1. NiAs-type CoSb in P63/mmc: GGA-PBEsol elastic stiffness constant C13 103.9 GPa, elastic stiffness constant C33 259.5 GPa, elastic stiffness constant C44 106.2 GPa, VRH Poisson's ratio 0.286, isotropic aggregate V_P 5.241 km s⁻¹, transverse acoustic velocity v_T in polycrystalline form 2.868 km s⁻¹